Compound, Case, Theory, Remark, Result
molybdenum (111) surface with adsorbed BH, surface cell area 1.2 nm², r2SCAN+rVV10//rev-vdW-DF2, -, "E_f per adsorbate at 0.8 nm⁻² (average, referenced to BH3(g) and H2(g)) -1.95 eV; E_f per adsorbate at 5.8 nm⁻² (average, referenced to BH3(g) and H2(g)) -2.40 eV; E_f per adsorbate at 8.3 nm⁻² (average, referenced to BH3(g) and H2(g)) -2.36 eV; E_f per adsorbate at 11.6 nm⁻² (average, referenced to BH3(g) and H2(g)) -2.29 eV; E_f per adsorbate at 14.1 nm⁻² (average, referenced to BH3(g) and H2(g)) -2.11 eV; E_f per adsorbate at 17.5 nm⁻² (average, referenced to BH3(g) and H2(g)) -1.95 eV"
an adlayer of atomic I on Al-terminated θ-CuAl2(001), 1.46 nm² cell, optB88-vdW//rev-vdW-DF2, not checked against measurements, "adlayer formation energy per adsorbate at 0.7/nm², with gas-phase I2 as the reference state -1.78 eV; adlayer formation energy per adsorbate at 1.4/nm², with gas-phase I2 as the reference state -1.78 eV; adlayer formation energy per adsorbate at 2.7/nm², with gas-phase I2 as the reference state -1.77 eV; adlayer formation energy per adsorbate at 4.1/nm², with gas-phase I2 as the reference state -1.77 eV; adlayer formation energy per adsorbate at 4.8/nm², with gas-phase I2 as the reference state -1.75 eV; adlayer formation energy per adsorbate at 5.5/nm², with gas-phase I2 as the reference state -1.72 eV"